Computed values

LAK on r2SCAN geometries predicts that a Ga atom (bonded to 4 O; 3.80 Å from the defect) at an O vacancy (charge +2; the missing O was bonded to 1 In, 2 Ga and 1 Zn; nearest metals Ga at 2.1 Å, Ga at 2.2 Å, In at 2.5 Å, Zn at 2.8 Å and Ga at 3.7 Å) in low-density a-InGaZnO4 model with ρ = 5.53 g·cm⁻³ (remark: such values missed their lab check; a learned potential made the glass) has a nuclear quadrupole coupling constant C_Q of ⁷¹Ga of -20.5 MHz.